* a Si dangling bond (backed by three Si) with added F near the interface of Si2N2O on Si(001), 1.0 Å into the Si from interface 2: r2SCAN meta-GGA (remark: one site in one model; the site was built around H, so may be tight; a lower structure may be missing; not checked against measurements) binding energy (positive if bound) relative to interstitial F 8.0 Å into the Si (Fermi level at the VBM of Si) 2.47 eV, binding energy (positive if bound) relative to interstitial F 8.0 Å into the Si (Fermi level at mid-gap of Si) 2.85 eV, binding energy (positive if bound) relative to interstitial F 8.0 Å into the Si (Fermi level at the CBM of Si) 2.74 eV